First-principles data

At the r2SCAN level, Fe$_{2}$Pd$_{4}$Au$_{3}$ (space group C2/m) shows a volume scaling exponent of the magnetic moment of 0.25 and a modulus of hydrostatic compression of 168 GPa.
According to r2SCAN, Sr$_{2}$ZnRhO$_{6}$ (space group P2$_{1}$/c) has a d$_{NN}$(Rh–O) of 1.93 angstrom, a d$_{NN}$(Zn–O) of 2.05 angstrom and a d$_{NN}$(Sr–O) of 2.52 angstrom.
According to r2SCAN+rVV10, La$_{6}$RhP$_{2}$S$_{3}$ (space group C2/m) has a barycentre of the filled part of the P 3p band referenced to the Fermi energy of -2.51 eV, a sulfur 3p occupation number per atom of 4.6 and a barycentre of the filled part of the S 3p band referenced to the Fermi energy of -4.32 eV.
According to r2SCAN+rVV10 shifted to the HSE06 gap, K$_{3}$PrTm$_{2}$Te$_{6}$ (space group C2/m) has a n(589 nm, E ⊥ ab) of 2.57, a real part of the refractive index for E ∥ b at 589 nm of 2.89 and a refractive index along the a axis at 589 nm of 2.89.
At the r2SCAN level, Pm$_{2}$(CN$_{2}$)S$_{2}$ (space group C2/m) shows a hole effective mass m$_{h}$* at 15° from [100] of 1.1 m₀, a hole eff. mass (b direction) of 1.7 m₀ and a m* of holes at 15° from the normal to (001) of 2.1 m₀.
At the r2SCAN+rVV10 level, β-mercury(I) molybdate shows an average Hg Bader charge of 0.68 e, an average Mo Bader charge of 2.70 e and an average O Bader charge of -1.01 e.
According to r2SCAN, LiThPt$_{2}$Ga$_{2}$ (space group P$\bar{3}$m1) has a wavelength of the reflectance dip of 400 nm and a reflectivity at the dip wavelength of 39 %.
At the r2SCAN+U level, Ni5Sb(PO4)6 (space group R3) shows an average volume of nickel atoms by Bader partitioning of 9.0 Å^3, an average volume of antimony atoms by Bader partitioning of 8.7 Å^3, an average volume of phosphorus atoms by Bader partitioning of 2.8 Å^3 and an average volume of oxygen atoms by Bader partitioning of 14.8 Å^3.
At the r2SCAN+U level, Na3CaMgCr3Si8O24 (space group P2) shows an electric field gradient V$_{zz}$ at Ca of 4.78 ×10²¹ V/m², a (V$_{xx}$ − V$_{yy}$)/V$_{zz}$ at the Ca site of 0.44, an abs(C$_{Q}$) for Ca of 4.72 MHz, a highest zero-field quadrupole resonance frequency of the Ca nuclei of 0.991 MHz, an electric field gradient V$_{zz}$ at Mg of 0.41 ×10²¹ V/m² and a (V$_{xx}$ − V$_{yy}$)/V$_{zz}$ at the Mg site of 0.38.
According to HSE06, RbSeS2 (space group P1) has a computed energy band gap of 2.01 eV.
According to r2SCAN, Y$_{2}$TaIr$_{4}$Ga$_{3}$ (space group P$\bar{4}$m2) has a CIELAB lightness of 74, an a* (CIELAB colour) of 3, a CIE b* of -3 and a chroma in the CIE L*a*b* colour space of 4.
At the r2SCAN level, La3Ir2Sn7 (space group Cmmm) shows a V/N of 25.8 Å3/atom.